Task: estimate the PET-OMat-S (machine-learned potential) result for a sheet of Re2VS4Se2.
Answer: formation energy -0.56 eV/atom

Q: What does DFT-LDA give for GaVO4 (gallium vanadate) (Cmmm) (remark: doubtful: it includes the strain energy of another functional's geometry)?
A: The formation energy is -2.32 eV/atom.